DFT results

| compound | space group | functional | result |
|---|---|---|---|
| C11H20N2Se3 | P1 | rVV10 | computed band gap Eg 1.64 eV |
| VPtSe3Te | Cm | rev-vdW-DF2 | formation enthalpy -0.46 eV per atom |